| Formula | Symmetry | Functional | Mobility of electrons in the photodiode [cm²/(V s)] | Mobility of holes in the photodiode [cm²/(V s)] |
|---|---|---|---|---|
| Mg2Te3O8 | C2/c, no. 15 | AMSET (on r2SCAN's bands) | 4.8 | 6.7 |
| Ba2ZnO3 | C2/c | AMSET (on r2SCAN's bands) | 46.6 | 2.3 |
| LiScW2O8 | C2/c, no. 15 | AMSET (on r2SCAN's bands) | 7.3 | 6.1 |
| Na2ZnGeO4 | Pc, no. 7 | AMSET (on r2SCAN's bands) | 59.5 | 0.9 |
| Ba3Sr3Bi2N2 | P63/mmc, no. 194 | AMSET (on HSE06's bands) | 34.2 | 104.6 |
| PrSeBr | P21/c | AMSET (on r2SCAN's bands) | 12.4 | 6.6 |
| KNa2AuO2 | Pnnm, no. 58 | AMSET (on r2SCAN's bands) | 2.7 | 0.2 |
| Ba3Sr3Sb2N2 | P63/mmc, no. 194 | AMSET (on HSE06's bands) | 34.8 | 60.1 |